Calculations on VMoB3 (space group Amm2) (1 + 1 superlattice) with PBEsol yield a DOS near EF (about ±0.4 eV) of 0.390 states/eV per atom.
With PBEsol, we obtain for rhombohedral Au2W3Ta3 (space group #155) (1/1 SL) a DOS near EF (about ±0.4 eV) of 1.031 states/eV per atom, an arithmetic mean of the Voigt and Reuss shear moduli of 83.78 GPa, a polycrystalline Young's modulus (Hill) of 226.0 GPa, a maximum zone-centre phonon frequency ω_max of the modelled cell of 242.6 1/cm, a ν_VRH of 0.349 and a polycrystalline longitudinal sound velocity of 4.402 km/s.
Calculations on tetragonal ordered Zn0.5Cd0.5S (space group #123) (3/3 SL) with PBEsol yield a DOS near EF (about ±0.4 eV) of 0.276 states/eV per atom.
Calculations on Zr2MnZn (space group P4/mmm) with r²SCAN yield a DOS near EF (about ±0.4 eV) of 0.656 states/eV per atom.
With AM05, we obtain for cubic Co4NbMn (space group #216) (1/1 SL) a DOS near EF (about ±0.4 eV) of 1.219 states/eV per atom, a spin polarization ratio near the Fermi energy of -48.23 % and a maximum spin magnetic moment on a single atom of 3.301 μ_B.
With LAK, we obtain for monoclinic CrTiLi2Se4 (space group #10) a DOS near EF (about ±0.4 eV) of 0.335 states/eV per atom, a spin polarization ratio near the Fermi energy of 97.23 % and a maximum spin magnetic moment on a single atom of 3.283 μ_B.
Calculations on trigonal PbSnZr6 (space group #164) (2/2 SL) with r²SCAN-L yield a DOS near EF (about ±0.4 eV) of 0.980 states/eV per atom.
With r²SCAN, we obtain for hexagonal Au8PdAgSr2 (space group #187) (1/1 SL) (remark: doubtful) a DOS near EF (about ±0.4 eV) of 0.299 states/eV per atom.
With MS2, we obtain for trigonal Hg2CaBaGe2 (space group #164) (1/1 SL) a DOS near EF (about ±0.4 eV) of 0.235 states/eV per atom.
Calculations on tetragonal CoLaSiP (space group #129) with r²SCAN yield a DOS near EF (about ±0.4 eV) of 0.422 states/eV per atom, a spin polarization ratio near the Fermi energy of 17.45 % and a maximum spin magnetic moment on a single atom of 0.670 μ_B.
Calculations on tetragonal IrCoZr4 (space group #97) with vdW-DF2 yield a DOS near EF (about ±0.4 eV) of 1.148 states/eV per atom.
Calculations on trigonal Bi2In4NiCuPd2 (space group #156) (2/2 SL) with MS2 yield a DOS near EF (about ±0.4 eV) of 0.450 states/eV per atom.
Calculations on FeB-type titanium monoboride with PBEsol yield a DOS near EF (about ±0.4 eV) of 0.544 states/eV per atom.
With r²SCAN, we obtain for monoclinic Co2PtCuO4 (space group #13) (2/2 SL) a DOS near EF (about ±0.4 eV) of 0.259 states/eV per atom.
With LDA, we obtain for tetragonal Cd2Cs2PSb (space group #99) a DOS near EF (about ±0.4 eV) of 0.112 states/eV per atom.
Calculations on monoclinic NiCo2Fe2Ir (space group #4) (2/2 SL) with r²SCAN yield a DOS near EF (about ±0.4 eV) of 0.856 states/eV per atom, a spin polarization ratio near the Fermi energy of -48.03 % and a maximum spin magnetic moment on a single atom of 2.874 μ_B.